Calculations on an O vacancy near the interface of amorphous Al2O3 on amorphous InGaZn4O7 (1.0 Å into the amorphous InGaZn4O7 from interface 1, at a site bonded to 1 Al + 2 Ga + 1 Zn) with HISS (remark: one site in one model; shallow levels aren't counted; a lower structure may be missing) yield a stable charge state at the a-InGaZn4O7 VBM of 2 e and a q(E_F = E_CBM), a-InGaZn4O7 of 0.00 e.